DFT results

According to LDA on r²SCAN+rVV10 geometries, a free-standing (001) film of 6 cation layers cut from monoclinic (P21/c) ZrO2 (2×1 cell, bare, doped with 1 Hf for Zr per 54 Å² cell, dopants in the second cation layer) (remark: the same calculation in r2SCAN+rVV10 missed its lab check) has a segregation energy from the film's middle (negative if favorable) of -0.029 eV per Hf.